DFT results

Compound & Space group & Method & Result \\
\hline
Ir3Ge & Fm-3m, cubic & r2SCAN & lowest optical phonon at the zone centre (negative if imaginary) -84.99 cm⁻¹ \\
Rb2KCu3Bi2 & R-3m & PBEsol & lowest optical phonon at the zone centre (negative if imaginary) -55.32 cm⁻¹; onset of strong absorption (10 per μm) 1.593 eV; reflectance at 589 nm 45.19 %; refractive index at 589 nm 4.133; extinction coefficient at 589 nm 1.953; refractive index at 193 nm 0.853 \\